Simulation summary

rhombohedral NaMnC3N3 (#148) was studied in r²SCAN, where its elastic constant (C15) equals 2.5 GPa.
Within r²SCAN, triclinic BaCaZr8P12O48 (#2) is found to have an energy above hull of 2 meV/atom, a cohesive energy of 6.26 eV/atom and a density of 3.29 g/cm³.
Within r²SCAN, tetragonal Au2ZnF8 (#124) is found to have an electron density of states mass of 1.5 m_e, an effective density of conduction states at 300 K of 4.6e+19 per cm³, a distance to the next conduction band of 0.41 eV, a hole mass of 2.6 m_e, a hole density of states mass of 4.3 m_e and an effective density of valence states at 300 K of 2.2e+20 per cm³.
trigonal ZnLi2Rb3F9 (#164) was studied in r²SCAN, where its field gradient Vzz (Li) equals 0.15 ×10²¹ V/m², its field gradient's asymmetry (Li) equals 0.00, its quadrupole coupling size (Li) equals 0.143 MHz, its highest NQR line (Li) equals 0.071 MHz, its field gradient Vzz (Zn) equals -0.25 ×10²¹ V/m² and its field gradient's asymmetry (Zn) equals 0.00.
Within HSE, Mg2GaNbN4 (Pmn21) is found to have a theoretical least direct gap of 4.27 eV and a theoretical band gap with spin-orbit coupling of 4.15 eV.
Within r²SCAN, orthorhombic BiPd4 (#74) is found to have an interband ε2 (3 eV) of 13 and an interband ε2 (5 eV) of 5.9.
Within r²SCAN, cubic InTi3 (#221) is found to have a formation energy of -0.2 eV/atom.
triclinic C9H3BCl4F2N2 (#2) was studied in r2SCAN+rVV10, where its distance to the next valence band equals 0.06 eV.
monoclinic CuFe2O10P2 (#14) was studied in HSE, where its sizes of the largest moments within atomic spheres (Fe) equals 3.81 μB and its sizes of the largest moments within atomic spheres (Cu) equals 0.16 μB.
Within r²SCAN, scheelite-type MoPbO4 is found to have an electrons per atom (filled shells, Pb 6s) of 1.9, a band centre from the valence band top (filled shells, Pb 6s) of -5.16 eV, an electrons per atom (filled shells, Pb 6p) of 0.8, a band centre from the valence band top (filled shells, Pb 6p) of -3.71 eV, an electrons per atom (filled shells, Mo 4d) of 3.4 and a band centre from the valence band top (filled shells, Mo 4d) of -4.26 eV.
triclinic C14H14BrNO (#2) was studied in r2SCAN+rVV10 shifted to the HSE06 gap, where its onset of direct absorption at 1 per μm equals 2.82 eV, its theoretical onset above band gap equals 0.09 eV, its onset of direct absorption at 10 per μm equals 2.89 eV, its direct absorption at 589 nm equals 0.00 per μm and its efficiency of an ideal solar cell 0.5 μm thick by direct absorption equals 6.5 %.
Within r²SCAN, ZnMo2O7 (P21) is found to have a bulk modulus of 7 GPa.